Simulation summary

According to DD-RSH-CAM, interstitial Ag in Si2ON2 (space group Cmc21) (remark: a lower state may be missing; the carriers may be the host's own; a further charge may be stable; this method missed its lab check) has a highest stable charge of 1 e and a lowest stable charge of -1 e. According to r2SCAN with HSE06 band edges, substitutional Br on the O site in ordered inverse spinel Zn2SnO4 (space group No. 91) (on the 8d site with 3 Zn + 1 Sn neighbours at a mean 2.04 Å) (remark: a further charge may be stable; this method missed its lab check) has a highest stable charge of 1 e and a lowest stable charge of 0.00 e. At the r2SCAN with HSE06 band edges level, Cr on Cd's site in zinc-blende CdS (space group F-43m) (remark: this method missed its lab check) shows a highest stable charge of 2 e and a lowest stable charge of 0.00 e. At the r2SCAN+rVV10 with HSE06 band edges level, Ag at an interstitial site in molybdenite (MoS2) (space group No. 194) (remark: a lower state may be missing) shows a highest stable charge of 1 e and a lowest stable charge of 0.00 e. According to DD-RSH-CAM, B at an interstitial site in aluminum arsenide AlAs (remark: a lower state may be missing; the guest may have taken a host atom's site; this method missed its lab check) has a highest stable charge of 3 e. According to r2SCAN with HSE06 band edges, Na at an interstitial site in LiNbO3-type LiTaO3 (remark: a lower state may be missing; the guest may have taken a host atom's site; a further charge may be stable) has a highest stable charge of 1 e. According to r2SCAN with HSE06 band edges, Mn on Ge's site in GeSi3 (space group P-4m2) (an ordered alloy) (remark: this method missed its lab check) has a highest stable charge of 1 e and a lowest stable charge of -1 e. At the DD-RSH-CAM level, Ta on In's site in ZnInGaO4 (space group R3m) (remark: a further charge may be stable) shows a highest stable charge of 2 e and a lowest stable charge of 0.00 e. According to r2SCAN with HSE06 band edges, substitutional Si on the Ce site in ceria (CeO2) (remark: a further charge may be stable) has a highest stable charge of 4 e and a lowest stable charge of 0.00 e. According to HSE, substitutional Sb on the Se site in zinc selenide ZnSe (remark: not checked against measurements) has a highest stable charge of 1 e and a lowest stable charge of -1 e. According to DD-RSH-CAM, As at an interstitial site in γ-InSe (remark: a lower state may be missing; this method missed its lab check) has a highest stable charge of 1 e and a lowest stable charge of -1 e. At the r2SCAN with HSE06 band edges level, interstitial Au in monoclinic ZrO2 (space group P21/c) (remark: a further charge may be stable; a lower state may be missing; the carriers may be the host's own) shows a highest stable charge of 3 e and a lowest stable charge of -1 e. According to r2SCAN+rVV10 with HSE06 band edges, interstitial P in monoclinic As2Se3 (space group P21/c) (remark: a lower state may be missing; a further charge may be stable) has a highest stable charge of 3 e. At the HSE level, B on P's site in In4AsP3 (space group P-43m) (an ordered alloy) shows a highest stable charge of 0.00 e and a lowest stable charge of -2 e. At the DD-RSH-CAM level, substitutional Hf on the C site in 3C-SiC (space group No. 216) (remark: a charge may not be stable) shows a highest stable charge of 4 e. According to DD-RSH-CAM, substitutional Zn on the B site in Al7BN8 (space group No. 8) (an ordered alloy) (remark: a lower state may be missing; a further charge may be stable; this method missed its lab check) has a highest stable charge of 1 e. According to HSE, substitutional P on the Mo site in 2H-MoSe2 (remark: a charge may not be stable; this method missed its lab check) has a highest stable charge of 1 e and a lowest stable charge of -1 e. At the DD-RSH-CAM level, W at an interstitial site in ordered Sc0.125Al0.875N (space group No. 8) (an ordered alloy) (remark: a lower state may be missing; a further charge may be stable; this method missed its lab check) shows a highest stable charge of 6 e and a lowest stable charge of 0.00 e. According to HSE, substitutional Gd on the Hf site in monoclinic HfO2 (remark: not checked against measurements) has a highest stable charge of 1 e and a lowest stable charge of -1 e. According to HSE, substitutional Al on the Pb site in tetragonal PbTiO3 (space group No. 99) (remark: a further charge may be stable; not checked against measurements) has a highest stable charge of 1 e and a lowest stable charge of 0.00 e. At the HSE level, substitutional As on the O site in cubic SrTiO3 (remark: a further charge may be stable; not checked against measurements) shows a highest stable charge of 5 e and a lowest stable charge of -1 e. At the dielectric-dependent range-separated hybrid r2SCAN level, N on S's site in free-standing monolayer WSSe (Janus 2H) shows a highest stable charge of 1 e and a lowest stable charge of -1 e. According to HSE, interstitial Ta in beta-MoSi2 (space group P6222) (remark: a lower state may be missing; the guest may have taken a host atom's site; a further charge may be stable; this method missed its lab check) has a highest stable charge of 1 e and a lowest stable charge of -1 e. According to r2SCAN with HSE06 band edges, Sn on Al's site in wurtzite AlN (space group P63mc) (remark: this method missed its lab check) has a highest stable charge of 1 e and a lowest stable charge of -1 e.